{"compound": "Cu3O2", "space_group": "R-3m", "method": "HSE06", "computed spin-resolved band gap (one channel) [eV]": 2.88}
{"compound": "CaBi2UO8", "space_group": "Cmmm", "method": "r²SCAN", "shortest U–O bond length [angstrom]": 2.04, "shortest Bi–O bond length [angstrom]": 2.17, "shortest Ca–O bond length [angstrom]": 2.30}
{"compound": "LiTa2Ru3", "space_group": "P4/mmm", "method": "r²SCAN", "average volume of lithium atoms by Bader partitioning [Å3]": 2.9, "average volume of tantalum atoms by Bader partitioning [Å3]": 13.1, "average volume of ruthenium atoms by Bader partitioning [Å3]": 19.7}
{"compound": "Hf3Zr3Co4", "space_group": "Amm2", "method": "r²SCAN", "5d-projected local density of states at the Fermi level per eV per hafnium atom": 0.94, "4d-projected local density of states at the Fermi level per eV per zirconium atom": 0.83, "3d-projected local density of states at the Fermi level per eV per cobalt atom": 0.58}
{"compound": "CsRbSiS3", "space_group": "C2/m", "method": "r2SCAN+rVV10", "shortest Si–S bond length [angstrom]": 2.07, "shortest Rb–S bond length [angstrom]": 3.28, "shortest Cs–S bond length [angstrom]": 3.46}
{"compound": "Mg5Ga", "space_group": "Amm2", "method": "r²SCAN", "4s-projected local density of states at the Fermi level per eV per gallium atom": 0.10, "4p-projected local density of states at the Fermi level per eV per gallium atom": 0.47}
{"compound": "Sr3Pt8Sn", "space_group": "R3m", "method": "r²SCAN", "reflectance at 450 nm [%]": 54, "reflectance at 550 nm [%]": 57, "reflectance at 633 nm [%]": 55, "reflectance at 650 nm [%]": 54}
{"compound": "La3O3Cl", "space_group": "R-3", "method": "r2SCAN shifted to the HSE06 gap", "computed absorption edge offset above E_g [eV]": 0.21, "photon energy hν at the 10 per micron onset of direct absorption [eV]": 1.33, "α_dir(589 nm) [per μm]": 25, "ideal PCE at 0.5 μm absorber thickness (direct transitions only) [%]": 25.4}